First-principles data

r2SCAN + SOC predicts that Pt12Mn3Ta (space group P4/mmm, no. 123) has a magnetic anisotropy constant of -0.64 MJ/m³ and a magnetic anisotropy energy of -0.32 meV per magnetic atom.
r2SCAN + SOC predicts that RhFeHf2 (space group P4/mmm, no. 123) has a magnetic anisotropy constant of 0.33 MJ/m³ and a magnetic anisotropy energy of 0.14 meV per magnetic atom.
r2SCAN + SOC gives FeMn (space group Pmmn, no. 59) a magnetic anisotropy constant of 0.053 MJ/m³ and a magnetic anisotropy energy of 0.0042 meV per magnetic atom.
r2SCAN + SOC gives Ga3PtTi2 (space group P63/mmc, no. 194) a magnetic anisotropy constant of 0.37 MJ/m³ and a magnetic anisotropy energy of 0.11 meV per magnetic atom.
r2SCAN + SOC predicts that Co5Mn (space group P-62m, no. 189) has a magnetic anisotropy constant of -0.79 MJ/m³ and a magnetic anisotropy energy of -0.055 meV per magnetic atom.
r2SCAN + SOC predicts that Pt12NiMn3 (space group P4/mmm, no. 123) has a magnetic anisotropy constant of -2.31 MJ/m³ and a magnetic anisotropy energy of -0.85 meV per magnetic atom.
r2SCAN + SOC gives TaFeGa (space group P-62m) a magnetic anisotropy constant of -1.06 MJ/m³ and a magnetic anisotropy energy of -0.28 meV per magnetic atom.
r2SCAN + SOC predicts that GdFrSe2 (space group R-3m, no. 166) has a magnetic anisotropy constant of 0.14 MJ/m³ and a magnetic anisotropy energy of 0.12 meV per magnetic atom.
r2SCAN + SOC gives In3CoY4 (space group P4/mmm, no. 123) a magnetic anisotropy constant of -0.14 MJ/m³ and a magnetic anisotropy energy of -0.18 meV per magnetic atom.
r2SCAN + SOC gives Sc2Ti3Co2 (space group C2/m) a magnetic anisotropy constant of 0.056 MJ/m³ and a magnetic anisotropy energy of 0.021 meV per magnetic atom.
r2SCAN + SOC gives MoInSrF6 (space group P-31c, no. 163) a magnetic anisotropy constant of 0.75 MJ/m³, a magnetic anisotropy energy of 0.79 meV per magnetic atom, a magnetic anisotropy field of 9.0 T, a magnetic hardness parameter of 4.65 and a bound on the energy product of 9 kJ/m³.
r2SCAN + SOC gives CoMg2Y (space group Cmcm, no. 63) a magnetic anisotropy constant of 0.12 MJ/m³ and a magnetic anisotropy energy of 0.065 meV per magnetic atom.
r2SCAN + SOC predicts that In3Ni12Fe (space group P4/mmm, no. 123) has a magnetic anisotropy constant of -0.088 MJ/m³ and a magnetic anisotropy energy of -0.018 meV per magnetic atom.
r2SCAN + SOC predicts that MnV5 (space group Cmmm, no. 65) has a magnetic anisotropy constant of 0.011 MJ/m³ and a magnetic anisotropy energy of 0.0014 meV per magnetic atom.
r2SCAN + SOC gives Au8V (space group I4/mmm, no. 139) a magnetic anisotropy constant of 0.11 MJ/m³ and a magnetic anisotropy energy of 0.10 meV per magnetic atom.
r2SCAN + SOC gives MnFr2Br6 (space group Fm-3m, no. 225) a magnetic anisotropy constant of 0.0089 MJ/m³ and a magnetic anisotropy energy of 0.017 meV per magnetic atom.